Computed values

r2SCAN+rVV10 with HSE06 band edges gives R-3 NiTiO3(0001) on R-3m RbNdSe2(0001) (remark: 4f levels left out) a valence band offset (NiTiO₃ relative to RbNdSe₂) of -2.47 eV and a conduction band offset (NiTiO₃ relative to RbNdSe₂) of -0.810 eV. r2SCAN+rVV10 with HSE06 band edges predicts that the bismuth selenide (0001) (R3̄m)/calcium chromate (100) (I4₁/amd) heterojunction has a valence band offset (Bi₂Se₃ relative to CaCrO₄) of 2.68 eV and a conduction band offset (Bi₂Se₃ relative to CaCrO₄) of -0.662 eV. r2SCAN+rVV10 with HSE06 band edges predicts that the lanthanum oxide (0001) (P3̄m1)/aluminum arsenide (111)A (F4̄3m) heterojunction has a valence band offset (La₂O₃ relative to AlAs) of -3.06 eV and a conduction band offset (La₂O₃ relative to AlAs) of 0.237 eV. r2SCAN+rVV10 with HSE06 band edges predicts that the cadmium selenide (112̄0) (P6₃mc)/yttrium tantalate (010) (P2/c) heterojunction has a valence band offset (CdSe relative to YTaO₄) of 2.71 eV and a conduction band offset (CdSe relative to YTaO₄) of -1.46 eV. r2SCAN+rVV10 with HSE06 band edges gives the yttrium oxyfluoride (0001) (R3̄m)/calcium telluride (100) (Fm3̄m) heterojunction a valence band offset (YOF relative to CaTe) of -3.62 eV and a conduction band offset (YOF relative to CaTe) of 1.02 eV. Experiment gives the interface of CdS with InP a conduction band offset of 0.56 eV (in size, p-InP on N-CdS, C-V intercept). Experiment gives the interface of InP with CdS a valence band offset of 0.77 eV (in size, (100) face, crystalline CdS on InP(100), photoemission). r2SCAN+rVV10 with HSE06 band edges gives the cadmium sulfide (110) (F4̄3m)/indium phosphide (110) (F4̄3m) heterojunction a valence band offset (CdS relative to InP) of -0.870 eV and a conduction band offset (CdS relative to InP) of -0.142 eV. r2SCAN+rVV10 with HSE06 band edges gives R3m BaTiO3(11-20) on Fd-3m Y2Ti2O7(110) a valence band offset (BaTiO₃ relative to Y₂Ti₂O₇) of 0.295 eV and a conduction band offset (BaTiO₃ relative to Y₂Ti₂O₇) of -0.540 eV. r2SCAN+rVV10 with HSE06 band edges gives the AgScO₂(112̄0) (R3̄m)/molybdenum ditelluride (0001) (P6₃/mmc) heterojunction, coincidence cell 2 a valence band offset (AgScO₂ relative to MoTe₂) of -0.453 eV and a conduction band offset (AgScO₂ relative to MoTe₂) of 1.86 eV. r2SCAN+rVV10 with HSE06 band edges predicts that the barium triselenide (001) (P4̄2₁m)/magnesium sulfide (100) (Fm3̄m) heterojunction has a valence band offset (BaSe₃ relative to MgS) of -0.706 eV and a conduction band offset (BaSe₃ relative to MgS) of -2.68 eV. r2SCAN+rVV10 with HSE06 band edges predicts that the thallium bromide (110) (Pm3̄m)/cadmium sulfide (110) (F4̄3m) heterojunction has a valence band offset (TlBr relative to CdS) of -0.159 eV and a conduction band offset (TlBr relative to CdS) of -0.418 eV. r2SCAN+rVV10 with HSE06 band edges predicts that P43212 ZnP2(001) on Cmcm CsCuO(100) has a valence band offset (ZnP₂ relative to CsCuO) of -0.559 eV and a conduction band offset (ZnP₂ relative to CsCuO) of -0.621 eV. r2SCAN+rVV10 with HSE06 band edges predicts that the strontium orthovanadate (0001) (R3̄m)/magnesium chloride (0001) (P3̄m1) heterojunction has a valence band offset (Sr₃V₂O₈ relative to MgCl₂) of 3.59 eV and a conduction band offset (Sr₃V₂O₈ relative to MgCl₂) of 1.82 eV. r2SCAN+rVV10 with HSE06 band edges gives Fm-3m KI(100) on I-42m Zr3GeO8(001) a valence band offset (KI relative to Zr₃GeO₈) of 1.71 eV and a conduction band offset (KI relative to Zr₃GeO₈) of 0.709 eV. r2SCAN+rVV10 with HSE06 band edges predicts that the Gd₃GaO₆(110) (Cmc2₁)/RbErS₂(0001) (R3̄m) heterojunction (remark: 4f levels left out) has a valence band offset (Gd₃GaO₆ relative to RbErS₂) of -3.06 eV and a conduction band offset (Gd₃GaO₆ relative to RbErS₂) of -0.895 eV. r2SCAN+rVV10 with HSE06 band edges predicts that F-43m CdS(100) on P4/nmm SrTiN2(001) has a valence band offset (CdS relative to SrTiN₂) of -1.33 eV and a conduction band offset (CdS relative to SrTiN₂) of -1.14 eV. r2SCAN+rVV10 with HSE06 band edges gives the zirconium germanate (001) (I4₁/a)/Si₂CN₄(100) (Aea2) heterojunction a valence band offset (ZrGeO₄ relative to Si₂CN₄) of -1.74 eV and a conduction band offset (ZrGeO₄ relative to Si₂CN₄) of -1.69 eV.